With DD-PBE0, we obtain for low-density amorphous InGaZnO<sub>4</sub> (5.24 g/cm³) with one O atom replaced by N (O site, d(O–Zn) = 1.99, 2.00 Å and d(O–In) = 2.05, 2.16 Å in the pristine structure) (remark: a learned potential made the glass; not checked against measurements, and a related check on crystals missed; one site in one model) an energy of the oxygen vacancy filling reaction with half a molecule of N<sub>2</sub> (defect charge 0 unfilled and -1 filled, Fermi level at the conduction band minimum, negative if favoured) of -0.03 eV and an energy of the oxygen vacancy filling reaction with half a molecule of N<sub>2</sub> (defect charge +2 unfilled and -1 filled, Fermi level at the conduction band minimum, negative if favoured) of -1.58 eV.

With HISS, we obtain for O-site F in amorphous In-Zn mixed oxide ([In]:[Zn] = 2:1) (averaged across sites) (remark: a learned potential made the glass; not checked against measurements) an energy of the oxygen vacancy filling reaction with half a molecule of F<sub>2</sub> (defect charge +2 unfilled and +1 filled, Fermi level at the conduction band minimum, negative if favoured) of -4.44 eV.

With DD-PBE0, we obtain for N on O's site in amorphous In-Ga-Zn oxide (In:Ga:Zn = 5:1:3) (at an O site originally bonded to Zn at 2.06 Å, In at 2.09 Å, In at 2.12 Å, In at 2.46 Å) (remark: a learned potential made the glass; not checked against measurements, and a related check on crystals missed; one site in one model) an energy of the oxygen vacancy filling reaction with half a molecule of N<sub>2</sub> (defect charge 0 unfilled and -1 filled, Fermi level at the conduction band minimum, negative if favoured) of 0.81 eV.

Calculations on the N_O defect in amorphous In<sub>2</sub>O<sub>3</sub> (on the site of a host O formerly bound to In (2.17 Å), In (2.18 Å), In (2.29 Å) and In (2.37 Å)) with DD-PBE0 (remark: a learned potential made the glass; not checked against measurements, and a related check on crystals missed; one site in one model) yield an energy of the oxygen vacancy filling reaction with half a molecule of N<sub>2</sub> (defect charge +2 unfilled and -1 filled, Fermi level at the conduction band minimum, negative if favoured) of 2.78 eV.

With HISS, we obtain for the F_O defect in amorphous Ga<sub>2</sub>O<sub>3</sub> (O site originally coordinated by three Ga atoms at 1.83, 1.90 and 1.93 Å) (remark: a learned potential made the glass; not checked against measurements; one site in one model) an energy of the oxygen vacancy filling reaction with half a molecule of F<sub>2</sub> (defect charge 0 unfilled and +1 filled, Fermi level at the conduction band minimum, negative if favoured) of -3.39 eV and an energy of the oxygen vacancy filling reaction with half a molecule of F<sub>2</sub> (defect charge +2 unfilled and +1 filled, Fermi level at the conduction band minimum, negative if favoured) of -6.17 eV.

Calculations on O-site F in amorphous In-Ga mixed oxide ([In]:[Ga] = 1:2) (O site originally coordinated by three Ga atoms at 1.88, 1.91 and 1.95 Å) with HISS (remark: a learned potential made the glass; not checked against measurements; one site in one model) yield an energy of the oxygen vacancy filling reaction with half a molecule of F<sub>2</sub> (defect charge 0 unfilled and +1 filled, Fermi level at the conduction band minimum, negative if favoured) of -4.81 eV and an energy of the oxygen vacancy filling reaction with half a molecule of F<sub>2</sub> (defect charge +2 unfilled and +1 filled, Fermi level at the conduction band minimum, negative if favoured) of -5.47 eV.

Calculations on F_O in amorphous In-Ga-Zn-O (In:Ga:Zn = 1:3:2) (on the oxygen site formerly bound to gallium at 1.85 Å, indium at 2.06 and 2.12 Å and zinc at 2.47 Å) with HISS (remark: a learned potential made the glass; not checked against measurements; one site in one model) yield an energy of the oxygen vacancy filling reaction with half a molecule of F<sub>2</sub> (defect charge 0 unfilled and +1 filled, Fermi level at the conduction band minimum, negative if favoured) of -3.48 eV and an energy of the oxygen vacancy filling reaction with half a molecule of F<sub>2</sub> (defect charge +2 unfilled and +1 filled, Fermi level at the conduction band minimum, negative if favoured) of -5.49 eV.

With HISS, we obtain for F_O in amorphous In-Ga-Zn-O (In:Ga:Zn = 2:1:3) (averaged across sites) (remark: a learned potential made the glass; not checked against measurements) an energy of the oxygen vacancy filling reaction with half a molecule of F<sub>2</sub> (defect charge 0 unfilled and +1 filled, Fermi level at the conduction band minimum, negative if favoured) of -4.57 eV.

Calculations on O-site Cl in amorphous In-Zn mixed oxide ([In]:[Zn] = 5:1) (O site originally coordinated by three In atoms at 2.04, 2.11 and 2.15 Å) with DD-PBE0 (remark: a learned potential made the glass; not checked against measurements; one site in one model) yield an energy of the oxygen vacancy filling reaction with half a molecule of Cl<sub>2</sub> (defect charge 0 unfilled and +1 filled, Fermi level at the conduction band minimum, negative if favoured) of -2.02 eV and an energy of the oxygen vacancy filling reaction with half a molecule of Cl<sub>2</sub> (defect charge +2 unfilled and +1 filled, Fermi level at the conduction band minimum, negative if favoured) of -2.01 eV.

Calculations on N on O's site in amorphous In-Ga-Zn oxide (In:Ga:Zn = 3:1:1) (at an O site originally bonded to In at 2.10 Å, In at 2.18 Å, In at 2.23 Å, In at 2.40 Å) with HSE (remark: a learned potential made the glass; not checked against measurements, and a related check on crystals missed; one site in one model) yield an energy of the oxygen vacancy filling reaction with half a molecule of N<sub>2</sub> (defect charge 0 unfilled and -1 filled, Fermi level at the conduction band minimum, negative if favoured) of 0.13 eV and an energy of the oxygen vacancy filling reaction with half a molecule of N<sub>2</sub> (defect charge +2 unfilled and -1 filled, Fermi level at the conduction band minimum, negative if favoured) of 0.60 eV.

Calculations on O-site N in amorphous Ga-Zn mixed oxide ([Ga]:[Zn] = 5:1) (O site originally coordinated by three Ga atoms at 1.83, 1.86 and 1.93 Å) with HSE (remark: a learned potential made the glass; not checked against measurements, and a related check on crystals missed; one site in one model; includes a lasting rearrangement of the glass) yield an energy of the oxygen vacancy filling reaction with half a molecule of N<sub>2</sub> (defect charge 0 unfilled and -1 filled, Fermi level at the conduction band minimum, negative if favoured) of -1.08 eV and an energy of the oxygen vacancy filling reaction with half a molecule of N<sub>2</sub> (defect charge +2 unfilled and -1 filled, Fermi level at the conduction band minimum, negative if favoured) of -3.29 eV.

Calculations on O-site F in amorphous In-Ga mixed oxide ([In]:[Ga] = 3:1) (O site, original bond lengths 2.01 Å (Ga) and 2.07, 2.08, 2.28 Å (In)) with HSE (remark: a learned potential made the glass; not checked against measurements; one site in one model) yield an energy of the oxygen vacancy filling reaction with half a molecule of F<sub>2</sub> (defect charge 0 unfilled and +1 filled, Fermi level at the conduction band minimum, negative if favoured) of -3.97 eV and an energy of the oxygen vacancy filling reaction with half a molecule of F<sub>2</sub> (defect charge +2 unfilled and +1 filled, Fermi level at the conduction band minimum, negative if favoured) of -3.37 eV.

With r²SCAN, we obtain for Cl_O in amorphous In-Ga-Zn-O (In:Ga:Zn = 1:1:4) (O site, d(O–Zn) = 1.97, 1.97 Å and d(O–In) = 2.08, 2.48 Å in the pristine structure) (remark: a learned potential made the glass; not checked against measurements; one site in one model; includes a lasting rearrangement of the glass) an energy of the oxygen vacancy filling reaction with half a molecule of Cl<sub>2</sub> (defect charge 0 unfilled and +1 filled, Fermi level at the conduction band minimum, negative if favoured) of -2.40 eV and an energy of the oxygen vacancy filling reaction with half a molecule of Cl<sub>2</sub> (defect charge +2 unfilled and +1 filled, Fermi level at the conduction band minimum, negative if favoured) of -2.16 eV.

Calculations on F on O's site in amorphous In-Ga oxide (In:Ga = 1:1) (at an O site originally bonded to Ga at 1.83 Å, In at 2.11 Å, In at 2.16 Å) with HISS (remark: a learned potential made the glass; not checked against measurements; one site in one model) yield an energy of the oxygen vacancy filling reaction with half a molecule of F<sub>2</sub> (defect charge 0 unfilled and +1 filled, Fermi level at the conduction band minimum, negative if favoured) of -4.51 eV and an energy of the oxygen vacancy filling reaction with half a molecule of F<sub>2</sub> (defect charge +2 unfilled and +1 filled, Fermi level at the conduction band minimum, negative if favoured) of -6.07 eV.

Calculations on O-site Cl in amorphous In-Zn mixed oxide ([In]:[Zn] = 1:1) (O site, original bond lengths 1.93 Å (Zn) and 2.11, 2.13, 2.62 Å (In)) with HISS (remark: a learned potential made the glass; not checked against measurements; one site in one model; includes a lasting rearrangement of the glass) yield an energy of the oxygen vacancy filling reaction with half a molecule of Cl<sub>2</sub> (defect charge 0 unfilled and +1 filled, Fermi level at the conduction band minimum, negative if favoured) of -2.99 eV and an energy of the oxygen vacancy filling reaction with half a molecule of Cl<sub>2</sub> (defect charge +2 unfilled and +1 filled, Fermi level at the conduction band minimum, negative if favoured) of -3.61 eV.

Calculations on O-site Cl in amorphous In-Ga mixed oxide ([In]:[Ga] = 1:5) (O site originally coordinated by two Ga at 1.87 and 1.89 Å and one In at 2.13 Å) with HSE06 (relaxed in HSE06) (remark: a learned potential made the glass; not checked against measurements; one site in one model; includes a lasting rearrangement of the glass) yield an energy of the oxygen vacancy filling reaction with half a molecule of Cl<sub>2</sub> (defect charge 0 unfilled and +1 filled, Fermi level at the conduction band minimum, negative if favoured) of -1.72 eV.